Simulation summary

formula  symmetry  case  functional  remark  E_surf [J/m²]
TlF3·H2O  Cm  (001) facet  r²SCAN+rVV10  -  0.52
Ba2SrO3  Immm  (110) facet  r²SCAN  -  0.63
Sr8PtBi5  I-4  (301) facet  r²SCAN+rVV10  -  0.64
CoV3N4  P6_3/mmc  (10-14) facet  r²SCAN  -  2.66
MgCdTe2  P-4m2  (112) surface  r²SCAN  -  0.33
ScNbFeAl3  R-3m  (0001) facet  r²SCAN  -  1.92
ordered Mg0.5Zn0.5O  P2/m  (201) facet  r²SCAN  -  0.69
Na5WSbSe8  P-4  (100) facet  r²SCAN+rVV10  -  0.31
YNiSn3  I4/mmm  (103) facet, no spin  r²SCAN  -  0.88
pyrochlore dysprosium titanate  -  (111) facet  r²SCAN  may be polar  1.46
TbGa3  P6_3/mmc  (10-11) facet  r²SCAN  -  1.13
CHP  R3m  (11-20) facet  r²SCAN+rVV10  -  1.06